Simulation summary

## CuGe4La2NiRu2 (C222)
GGA-PBEsol results
density of states within about 0.4 eV of the Fermi level: 0.709 states/eV per atom
shear modulus (Hill average): 52.15 GPa
Young's modulus (Hill average): 136.5 GPa
highest zone-centre vibration of the computed cell: 265.8 cm⁻¹
energy of mixing from LaNiRuGe2 and LaCuRuGe2 in the I-4m2 structure: 0.366 meV/atom
Poisson's ratio (Hill average): 0.308

## Ca5GeZn4, (110) thin film, around 10 Å in thickness, indices relative to the ordered structure's axes
rev-vdW-DF2 results
calculated band gap: 0.00 eV

## N6ScZr5 (010) surface (C2/m), 14.5 Å thick
SevenNet-l3i5 (machine-learned potential) results
surface energy: 2.30 J/m²

## Ir2NbRh (P4/mmm), neutral antisite rhodium on the iridium sublattice, 32-atom simulation cell
GGA-PBEsol results
density of states within about 0.4 eV of the Fermi level: 0.476 states/eV per atom

## Cs2BiF6 (Fm-3m), (111) surface, 5.4 Å film
r²SCAN+SOC results
remark: doubtful: it includes the strain energy of another functional's geometry
surface energy: 0.08 J/m²

## CoCu2IrS4 (Pm)
r²SCAN results
shear modulus (Hill average): 33.22 GPa
Young's modulus (Hill average): 90.62 GPa
energy of mixing from CuIrS2 and CuCoS2 in the P21/m structure: 10.36 meV/atom
Poisson's ratio (Hill average): 0.364
longitudinal speed of sound in a polycrystal: 5.044 km/s
transverse speed of sound in a polycrystal: 2.334 km/s

## wolframite-type iron(II) molybdate
PBEsol+DMFT results
calculated band gap: 0.94 eV

## Ga6Al2As7Sb (Pmm2), neutral Ga vacancy (site 3 of 3), 32-atom cell, from the pure elements
mBEEF results
remark: doubtful: it includes the strain energy of another functional's geometry
defect formation energy: 3.45 eV

## TeO2 (Fdd2), (010) surface, 13.2 Å film
GGA-PBEsol results
ionization potential: 6.05 eV

## BiBrCa4Te2 (100) surface (I4/mmm), 15.7 Å thick
GGA-PBEsol results
calculated smallest direct gap: 1.056 eV

## C6Hf5Zr (P-3m1), neutral carbon vacancy defect (site 1 of 3), 36 atoms per supercell, pure elements as reference
PET-OMAD-S (machine-learned potential) results
defect formation energy: 1.14 eV

## Ag2HgS3SeSn (Cm), substitutional phosphorus on the sulfur site (site 1 of 2), 1 out of 12
r²SCAN results
net spin moment of the cell: 1 μB
largest spin moment on one atom: 0.290 μB